r2SCAN predicts that rhombohedral potassium tungsten fluoride (KWF$_{7}$) (R3) has an atomic volume of 14.0 Å³/atom.
r2SCAN+rVV10 predicts that orthorhombic cesium gold oxide (Cs$_{4}$Au$_{2}$O) (Pmma) has an atomic volume of 37.6 Å³/atom.
r2SCAN predicts that Ca2LaTi2N5 (I4/mmm) has an atomic volume of 14.5 Å³/atom.
r2SCAN predicts that hexagonal Zr$_{9}$Be$_{8}$Si$_{4}$Te$_{3}$ (P$\bar{6}$2m) has an atomic volume of 16.7 Å³/atom.
r2SCAN predicts that YV6Sn4 (R-3m) (no spin) has an atomic volume of 17.7 Å³/atom.
r2SCAN+D4 gives monoclinic SbTe$_{4}$SI$_{3}$ (P2$_{1}$/m) an atomic volume of 36.3 Å³/atom.
r2SCAN+U gives rhombohedral zinc manganese oxide (Zn$_{2}$Mn$_{3}$O$_{8}$) (R$\bar{3}$m) an atomic volume of 10.4 Å³/atom.
PBE predicts that Cs2KTbF6 (Fm-3m) has an atomic volume of 22.4 Å³/atom.
PBE gives orthorhombic cesium zinc aluminum telluride (CsZnAlTe$_{3}$) (C222$_{1}$) an atomic volume of 39.0 Å³/atom.
r2SCAN+U predicts that SrMnCl4 (P2/c) has an atomic volume of 25.7 Å³/atom.
r2SCAN gives tetragonal strontium copper antimonide (SrCuSb$_{2}$) (P4/nmm) an atomic volume of 26.4 Å³/atom.
r2SCAN predicts that hexagonal sodium tin arsenide (NaSnAs) (P6$_{3}$mc) has an atomic volume of 28.2 Å³/atom.
r2SCAN predicts that NaAgO2 (Cmme) has an atomic volume of 13.4 Å³/atom.
r2SCAN predicts that CaGdAgF6 (P-6) has an atomic volume of 12.9 Å³/atom.
r2SCAN+rVV10 gives cubic potassium nickel chloride (K$_{2}$NiCl$_{6}$) (Fm$\bar{3}$m) an atomic volume of 23.5 Å³/atom.
r2SCAN gives rhombohedral intermetallic Y$_{2}$Co$_{15}$Zn$_{2}$ (R$\bar{3}$m) an atomic volume of 12.9 Å³/atom.